DFT results

Formula & Symmetry & System & Functional & Calculated minimum direct band gap [eV] \\
\hline
VBiO4 & P-1 & pressurized to 5 GPa & PBEsol & 1.798 \\
Mg5ZnSe6 & P4/mmm & - & PBEsol & 0.920 \\
ZrSiC2 & P63mc & - & GW (G0W0@PBE) & 1.171 \\
Al3P2As & P3m1 & biaxial ε∥ = -2.4%, (0001) plane & GW (G0W0@LDA) & 2.935 \\